Calculated properties

Crystal, Symmetry, Functional, Hole mass (harmonic mean over directions) [m_e]
NaCl-type sodium bromide, -, RPBE, 1.218
K2Na2H4SeS3, Cm, DFT (PBE), 0.967